At the rev-vdW-DF2 level, H2O2 adsorbed on Ir(111) precovered with 2.9 PF3 per nm² (1.03 nm² cell) shows a shortest bond from adsorbate O to surface Ir of 2.24 Å, a longest O-H bond length within the adsorbate of 1.00 Å and a O-O bond length within the adsorbate of 1.48 Å.